Computed values

InGaZnO4 (amorphous, low density, 5.24 g/cm³), O atom (neighbours Zn at 1.92 Å (which has 4 O), In at 2.07 Å (5 O), In at 2.13 Å (4 O); 2.62 Å from the defect) at an O vacancy holding two H (charge +1; as one H on metal and a hydroxyl; the missing O was bonded to 1 In, 1 Ga and 1 Zn; nearest metals Ga at 1.7 Å, Zn at 2.0 Å, Zn at 2.9 Å, In at 3.0 Å and In at 3.6 Å) / LAK on r2SCAN geometries (remark: a learned potential made the glass) / N_s↑ − N_s↓ in the atom's PAW sphere 0.011 electrons / p-projected spin density integrated over the atomic PAW sphere 0.066 electrons
amorphous In-Ga-Zn-O (In:Ga:Zn = 1:3:6), Zn atom (neighbours O at 1.93, 1.94, 2.00 and 2.01 Å; nearest metal Zn at 2.95 Å; 4.66 Å from the defect) at an O vacancy (charge +1; the missing O was bonded to 1 Ga and 3 Zn; nearest metals Zn at 1.7 Å, Zn at 2.0 Å, Zn at 2.6 Å, Ga at 2.7 Å and Ga at 3.4 Å) / LAK on r2SCAN geometries (remark: a learned potential made the glass; this form is never the stable one in HSE06) / N_s↑ − N_s↓ in the atom's PAW sphere 0.002 electrons / p-projected spin density integrated over the atomic PAW sphere 0.002 electrons / spin-up minus spin-down d occupation in the atom's PAW sphere 0.001 electrons